DFT results

Compound, Case, Method, Remark, Fraction of the CBM state localized on layer 1 from the bottom [%], Fraction of the CBM state localized on layer 2 from the bottom [%], Fraction of the CBM state localized on layer 3 from the bottom [%], Fraction of the CBM state localized on layer 4 from the bottom [%]
AbA/BaB/AbA/BaB-stacked 4-layer MoS2, "sites labeled bottom to top, uppercase for anions and lowercase for cations", rev-vdW-DF2 with spin-orbit coupling, not checked against measurements, 14, 36, 36, 14